- sodium copper oxide (Na2CuO2) [Immm]: r2SCAN+U heat of formation -1.27 eV/atom
- Bi2NiSiS6 [P1]: r2SCAN+rVV10 heat of formation -0.50 eV/atom
- intermetallic Ba2AuBi [Fm-3m]: r2SCAN+rVV10 heat of formation -1.03 eV/atom
- Cr2Si [Pmmn]: r2SCAN meta-GGA heat of formation -0.10 eV/atom
- magnesium vanadium oxide (Mg4VO5) [I4/mmm]: r2SCAN+U heat of formation -2.85 eV/atom
- InMoO [P-3]: r2SCAN meta-GGA heat of formation -1.01 eV/atom
- MgMo3O6 [Pc]: r2SCAN+U heat of formation -2.13 eV/atom
- scandium arsenate [I41/a]: r2SCAN meta-GGA heat of formation -2.45 eV/atom
- titanium tungsten oxide (TiW2O6) [P42/mnm]: r2SCAN+U heat of formation -2.41 eV/atom
- silver copper fluoride (AgCuF3) [Pnma]: r2SCAN+rVV10 heat of formation -1.60 eV/atom
- Na3LiCd2Bi2O [Immm]: r2SCAN+rVV10 heat of formation -0.70 eV/atom
- strontium magnesium germanide (SrMg5Ge3) [P63/m]: r2SCAN meta-GGA heat of formation -0.37 eV/atom